According to r²SCAN+rVV10, tetragonal barium hafnium sulfide (Ba5Hf4S13) [I4/mmm, tetragonal] has a bulk modulus of 75 GPa.
At the r²SCAN level, monoclinic sodium zinc oxide (Na2ZnO2) [P21/c, monoclinic] shows a volume of 12.9 Å³/atom.
According to r²SCAN+rVV10, monoclinic In5Se5Br [P21/m, monoclinic] (without spin polarization) has a calculated band gap of 0.91 eV.
At the Boltzmann equation in r²SCAN level, hexagonal potassium copper telluride (KCuTe) [P63/mmc, hexagonal] shows a share of the lattice thermal conductivity that is tunnelling between modes at 300 K by the Boltzmann equation in r2SCAN of 2.12 %, a ratio of the best direction's lattice thermal conductivity to the worst's at 300 K by the Boltzmann equation in r2SCAN of 3.33, a lattice thermal conductivity in its worst direction at 300 K by the Boltzmann equation in r2SCAN of 1.11 W/(m K), a mean width of the phonons, as a share of their frequency, at 300 K by the Boltzmann equation in r2SCAN of 2.17 % and a mean lattice thermal conductivity at 300 K by the Boltzmann equation in r2SCAN of 2.83 W/(m K).
At the r²SCAN level, the (101) surface of ZrMoAl6 [P4/mmm] shows a surface energy of 1.62 J/m2.
At the HSE06+D3 level, orthorhombic LaI2Br [Cmc21, orthorhombic] shows a formation energy of -1.91 eV/atom.
According to r²SCAN, orthorhombic barium lanthanum copper telluride (BaLaCuTe3) [Pnma, orthorhombic] has a density of 5.88 g/cm³, an energy above competing phases of -17 meV/atom and a cohesive energy of 4.32 eV/atom.
At the r²SCAN level, monoclinic Sc3Te2Se [C2/m, monoclinic] shows a width of the hyperbolic range of photon energy of 0.00 eV, a chroma C* of 17, a lightness L* of 54, a redness a* of 16, a yellowness b* of -4 and a least plasma energy over polarisations of 1.38 eV.
According to a calculation of effective masses (r²SCAN on HSE06's structure, without spin-orbit coupling), trigonal K2GeF6 has a holes' distance to the next band at their edge of 0.03 eV.
At the G0W0 with spin-orbit coupling level, monoclinic silver cadmium gallium selenide (AgCd2GaSe4) [Cm, monoclinic] shows a calculated band gap of 0.49 eV. Measurements on AgCd2GaSe4 (phase not stated) find a band gap of 1.7 eV (293 K, approximate value).
At the HSE level, tetragonal GaCuGeTe4 [I-4, tetragonal] shows a calculated least direct gap of 1.26 eV.
At the GGA-PBEsol level, monoclinic CoNi2Sn4 intermetallic [C2/m, monoclinic] shows a shear modulus of 55 GPa and a Young's modulus of 143 GPa.